First-principles data

Within DFT-r2SCAN, KAc4As2Te3 in R-3m is found to have a theoretical energy gap of 0.0 eV.

Within HSE06+D3, indium oxide chloride in Pmmn is found to have a theoretical energy gap of 4.1 eV.

Si: silicon with 1 C, 1 O, 1 Si and 1 H added, structure a9f6d8 was studied in our DFT code (PBEsol), where its energy referenced to the starting point equals -3.39 eV.

KHgSbS3 in C2/c was studied in r²SCAN+rVV10, where its heat of formation equals -0.7 eV per atom.

Within DFT-r2SCAN, GeK2O6Te in R3 is found to have a density ρ of 4.37 g/cm³, an energy relative to the most stable decomposition products of -2 meV atom⁻¹ and a cohesive energy (E_coh) of 4.14 eV per atom.

Within DFT-r2SCAN, MgO12Re2Sr4 in R-3m is found to have a net magnetic moment μ of 0.0 Bohr magnetons per atom.

Within DFT-PBEsol, BaNiP in Pnma (compare: structure) is found to have a PBEsol equilibrium volume of 21.99 Å^3/atom and a PBEsol formation energy of -0.887 eV per atom.

ordered TcAlGe0.5Si0.5 in Pc (compare: mixture) was studied in BEEF-vdW, where its formation energy calculated with the BEEF-vdW functional equals -0.489 eV per atom, its Bayesian error estimate for the energy of formation (BEEF-vdW) equals 0.109 eV per atom, its uncertainty in the energy above the competing-phase mixture equals 15 meV atom⁻¹ and its share of ensemble functionals that energetically favor it over the mixture of competing phases equals 4 %.

AlLa2Ru2(11-1) in C2/c was studied in DFT-r2SCAN, where its surface energy σ equals 1.0 J/m^2.

N3TaZn2 in P-3m1 was studied in HSE06+D3, where its average volume per atom equals 11 Å^3/atom.

Within DFT-r2SCAN, LiTa3N4 in Pm-3m is found to have an average volume per atom of 10 Å^3/atom.

Mg3(BO3)2 in Pnnm (ion: Mg, by: vacancy) was studied in the learned potential PET-MAD (on structures that it relaxed and DFT didn't), where its Mg vacancy migration barrier from a machine-learned potential equals 1.45 eV and its E_m(V_Mg) for 3D percolation (MLIP) equals 1.64 eV.

Within HSE06+D3, titanium(III) oxybromide in Pmmn is found to have a heat of formation of -2.4 eV per atom.

Within DFT-PBEsol, the cation-first Mg2Cd2Se3Te/In2PAs heterojunction with As–Be pairs at −0.6% substrate strain is found to have a strain magnitude in the barrier of 2.88 %.

HfO2: monoclinic HfO2 with 1 N and 1 O added, in charge state −1, structure c2ba30 was studied in DFT-r2SCAN, where its energy referenced to the starting point equals -0.45 eV.

Within DFT-r2SCAN, CaHPd(111) in P4/mmm is found to have a surface energy σ of 0.9 J/m^2.

WSe2 grown in a hydrogen ambient (10^−3.5 bar, 600 °C, anion share 1) with As at a doping level of 10^17.1 cm⁻³ and given a post-growth anneal at 425 °C was studied in VASP (PBEsol), where its log10 hole carrier concentration (cm-3) equals 17.02 and its supersaturation of the dopant equals 0.582 eV.

Within our DFT code (PBEsol), Ge: germanium with 2 C and 1 P added, and 4 Ge removed, in charge state +1, structure 4179a5 is found to have an energy referenced to the starting point of -0.12 eV.

HfO6Rb2Te in Fm-3m was studied in DFT-r2SCAN, where its hole self-trapping energy equals 0.38 eV and its separation between the STH level and the top of the valence band equals 1.46 eV.

Within DFT-r2SCAN, elpasolite AlF6NaRb2 in Fm-3m is found to have an average volume per atom of 14 Å^3/atom.

H_i in AgCs2F6Rh in Fm-3m was studied in r²SCAN, against HSE06's band edges, where its donor level below the CBM equals 1.57 eV, its acceptor ionization energy ΔE_A from the valence band edge equals 2.50 eV and its ionization energy of the deepest defect level, measured from the nearer band edge equals 1.57 eV.

Within DFT-PBEsol, Bi in Ag at 410 °C and −1.5 GPa (remark: positive pressure is hydrostatic tension) is found to have a solute-vacancy binding energy E_b of 0.280 eV and an attempt frequency ν_0 of 1.87 THz.

Within DFT-PBE, BaMgGe in P4/nmm is found to have a theoretical energy gap of 0.0 eV.

Within VASP (PBEsol with hybrid band edges), Al-doped 4H-SiC (N_Al = 10^18.85 cm⁻³, T_growth = 1900 °C, anion share = 1) (remark: in holes, at the solubility limit) is found to have a common logarithm of the doping limit per cubic centimetre of 17.52.